First-principles data

With G0W0@HSE06 with spin-orbit coupling, we obtain for Sn5Se7 (No. 12) an E_inv (G0W0, negative for inverted bands) of 0.96 eV and a G0W0 class margin of 0.96 eV.

With HSE06 hybrid DFT, we obtain for barium chlorate (Ba(ClO3)2) (No. 43) a calculated E_g of 7.13 eV.

With r²SCAN+rVV10, we obtain for EuHfF7 (No. 4) (remark: the magnetic order is undecided) a largest atom-resolved magnetic moment of 5.86 Bohr magnetons, a J_s of 0.50 T and an energetic preference for ferromagnetism over the lowest-lying alternative ordering of 0.0 meV per magnetic atom.

With r²SCAN+rVV10, we obtain for Ti4NbTe8 (Cm) (remark: the magnetic order is undecided) a largest atom-resolved magnetic moment of 0.75 Bohr magnetons, a J_s of 0.09 T, an absolute value of the spin polarization at E_F of 20 % and an energetic preference for ferromagnetism over the lowest-lying alternative ordering of 2 meV per magnetic atom.